| Compound | Space group | Case | Theory | Result |
|---|---|---|---|---|
| Sr2PN3 | Cmce | - | r2SCAN+rVV10 | ρ_calc 4.81 g/cc; energy relative to the most stable decomposition products -181 meV atom⁻¹; cohesive energy 4.92 eV atom⁻¹ |
| TaGeSi | P4/nmm | (001) slab | r2SCAN meta-GGA | surface energy 1.2 J/m2 |
| LiTlZnO3 | C2221 | - | r2SCAN+rVV10 | heat of formation -1.4 eV atom⁻¹ |
| La5Al3Ti3O18 | P-1 | element: Cu | HSE06 hybrid DFT | average binding energy per Cu atom in the voids -2.32 eV; volume increase of the Cu-filled structure relative to the unfilled host 1.1 %; computed E_g after Cu filling 0.47 eV |